Computed values

alpha-quartz SiO2 (P3221), Se on O's site, charge -1, spin 1/2, about C1 symmetry / PBEsol on HSE06 geometries (remark: this charge is never the stable one) / total spin population on the O atoms: 0.32 electrons / total spin population on the Se atoms: 0.21 electrons / total spin population on the Si atoms: 0.47 electrons
wurtzite zinc oxide (P6_3mc, hexagonal), nearest-neighbor V_O–V_Zn pair, charge +2, spin 1, about Cs symmetry / DD-PBE0 on HSE06 geometries / total spin population on the O atoms: 1.95 electrons / total spin population on the Zn atoms: 0.05 electrons